Computed values

| formula | symmetry | system | functional | remark | result |
|---|---|---|---|---|---|
| NiAl | Pm-3m | free-standing 2.23 nm thick (110) film, 11 atomic layers | RPBE on rescaled r2SCAN geometries | - | electronic density of states at the Fermi energy, N(EF) 0.463 states/(eV atom) |
| CoSi2 | Fm-3m | suspended (100)-oriented film, 1.24 nm in thickness,, 9 atomic layers, Si-terminated on both sides, ordered F adlayer of 7.1 atoms/nm² on the top surface | PBEsol on rescaled r2SCAN geometries | - | electronic density of states D(EF) per atom of the conducting material 0.413 states/(eV atom) |
| Ru | P63/mmc | suspended (10-10)-oriented film, 1.17 nm in thickness,, 10-atomic-layer slab, Ru-terminated on both sides with an unrelaxed first interlayer spacing of 0.78 Å | RPBE on rescaled r2SCAN geometries | functionals differ widely on its moments | electronic density of states at the Fermi energy, N(EF) 1.20 states/(eV atom) |
| AlRh | Pm-3m | Al randomly substituted for Rh, 12% of Rh sites, equivalent to 6.1 per 100 total lattice sites | LDA on PBEsol geometries | - | electronic density of states at the Fermi energy, N(EF) 0.39 states/(eV atom) |
| TiSi2 | Cmcm | randomly placed interstitial O atoms, 12.1 per 100 lattice sites | r2SCAN on PBEsol geometries | a cell changed shape, which a film might not allow | electronic density of states at the Fermi energy, N(EF) 0.36 states/(eV atom) |
| PdSi | Pnma | Pd randomly substituted for Si, 12% of Si sites, equivalent to 6.2 per 100 total lattice sites | r2SCAN on PBEsol geometries | a cell changed shape, which a film might not allow | electronic density of states at the Fermi energy, N(EF) 0.26 states/(eV atom) |
| CoSi | P213 | carbon atoms inserted at random interstitial positions, N_defects/N_sites = 6.2/100 | GGA-PBEsol | the interstitials may not be on their most stable site; a cell changed shape, which a film might not allow; not fully relaxed | electronic density of states at the Fermi energy, N(EF) 0.35 states/(eV atom) |
| ScAl3 | Pm-3m | suspended (100)-oriented film, 0.61 nm in thickness,, 3 atomic layers, Al-terminated on both sides, ordered Cl adlayer of 6 atoms/nm² on the top surface | PBEsol on rescaled r2SCAN geometries | - | electronic density of states D(EF) per atom of the conducting material 0.442 states/(eV atom) |
| Ta | Im-3m | randomly placed interstitial N atoms, 3.0 per 100 lattice sites | LDA on PBEsol geometries | - | electronic density of states at the Fermi energy, N(EF) 1.1 states/(eV atom) |
| CaAl4 | I4/mmm | Ca randomly substituted for Al, 8% of Al sites, equivalent to 6.0 per 100 total lattice sites | r2SCAN on PBEsol geometries | the lattice partly rebuilt itself on relaxing | electronic density of states at the Fermi energy, N(EF) 0.32 states/(eV atom) |
| Cu | Fm-3m | suspended (111)-oriented film, 0.83 nm in thickness,, number of atomic layers N = 4 | PBEsol on rescaled r2SCAN geometries | - | electronic density of states at the Fermi energy, N(EF) 0.327 states/(eV atom) |
| Al2Cu | I4/mcm | suspended (110)-oriented film, 0.57 nm in thickness,, ordered chlorine adsorption at 4.9 atoms/nm² on the upper face of a slab of 5 atomic planes, each side ending in Al initially 1.35 Å from the Al plane beneath | PBEsol on rescaled r2SCAN geometries | - | electronic density of states D(EF) per atom of the conducting material 0.467 states/(eV atom) |
| ScAl | Pm-3m | randomly placed Sc vacancies, 6.1 per 100 lattice sites, or 12% of the Sc sites | r2SCAN on PBEsol geometries | - | electronic density of states at the Fermi energy, N(EF) 0.48 states/(eV atom) |
| WSi2 | I4/mmm | suspended (101)-oriented film, 1.19 nm in thickness,, 12 atomic layers thick, Si surface and W subsurface layers on each side, 0.99 Å apart before relaxation | RPBE on rescaled r2SCAN geometries | - | electronic density of states at the Fermi energy, N(EF) 0.466 states/(eV atom) |
| MoSi2 | I4/mmm | free-standing 1.81 nm thick (110) film, 8 atomic layers, with 5.6 N atoms/nm² adsorbed in an ordered layer on the top face | PBEsol on rescaled r2SCAN geometries | - | electronic density of states D(EF) per atom of the conducting material 0.284 states/(eV atom) |
| W2N | I41/amd | randomly placed W vacancies, 3.1 per 100 lattice sites, or 5% of the W sites | LDA on PBEsol geometries | - | electronic density of states at the Fermi energy, N(EF) 0.47 states/(eV atom) |